DFT results

Formula  Symmetry  Case  Method  Remark  Result  experiment
PtSe2  -  sheet  DFT-PBE  doubtful: the k-points may have missed a band edge, or a crossing of bands  EA 4.30 eV  -
orthorhombic ordered Ge₀.₅Si₀.₅O₂(010) surface  Cmmm, orthorhombic  thickness t = 15.3 Å  DFT-PBE  -  EA 5.33 eV  -
trigonal Ti₃Co₃GeSi₂  P31m, trigonal  neutral Ge antisite on the Si site, 27-atom cell, μ_i = μ_i(pure element)  DFT-r2SCAN  -  defect formation enthalpy ΔH_f 0.50 eV  -
ilmenite-type NiTiO₃(0001) surface  -  thickness t = 13.8 Å  PBEsol+U  -  valence band maximum below the vacuum level 7.74 eV  -
β-Si₃N₄  P6₃/m, hexagonal  -  HSE06@PBE  -  theoretical min. direct gap 6.051 eV  Si3N4 (c (cubic), Fd-3m): band gap 4.8 eV
orthorhombic Cd₂GaTaP₄  Pmm2, orthorhombic  -  PBE0  -  theoretical maximum bandgap in the neighbourhood of the Fermi energy 1.333 eV; theoretical E_gap (HOMO-LUMO) 1.333 eV  -
trigonal AgCuCl₂  P3m1, trigonal  -  SevenNet-0 (machine-learned potential)  -  C44 5.38 GPa; Voigt-Reuss-Hill Poisson ratio ν_VRH 0.422; longitudinal wave speed c_L in a polycrystal 3.446 km/s; transverse acoustic velocity v_T in polycrystalline form 1.267 km/s; θ_D^el 150.6 K  -
WTe₂  -  Sb at the Te position in a sheet, 4.17% Sb-doped, at an in-plane biaxial strain of +1%  DFT (LDA)  doubtful  work function φ 4.84 eV  -
orthorhombic Ag₃PS₄(100) surface  Pmn2₁, orthorhombic  thickness t = 11.3 Å  DFT-r2SCAN  -  mean distance to the closest neighbouring atom 2.215 angstrom; geometric slab thickness excluding atomic radii 11.07 angstrom; shortest interatomic distance 2.016 angstrom  -
rhombohedral PbCdS₂(10-10) surface  R-3m, rhombohedral  thickness t = 6.9 Å  PBE+D3(BJ)  -  EA 4.24 eV  -
trigonal BaCd₂Sb₂(10-11) surface  P-3m1, trigonal  thickness t = 7.3 Å  DFT-PBEsol  -  valence band maximum below the vacuum level 3.77 eV  -
orthorhombic ordered Si₀.₂₅Ge₀.₇₅(010) surface  Imm2, orthorhombic  6.5-Å-thick slab passivated with hydrogen  DFT-HSE06  -  EA 3.35 eV  -